Computed values

## NbOI2-type TaOBrI monolayer, Br/I bridge-ordered, metals dimerized across Br, with no polar displacement, on its own relaxed lattice
r2SCAN+rVV10 results
remark: not checked against measurements; it has no polar well
energy relative to the polar form: 0.0 meV per 8-atom cell

## 2D NbOClBr (NbOI2 prototype), Cl top / Br bottom, PE phase, fixed FE cell
PBEsol results
remark: not checked against measurements
energy relative to the polar form: 26.41 meV per 8-atom cell

## an NbOI2-type monolayer of TiOCl2, in a form with the cell's two metals shifted opposite ways, on its own relaxed lattice
PBEsol results
remark: not checked against measurements
energy relative to the polar form: 2.69 meV per 8-atom cell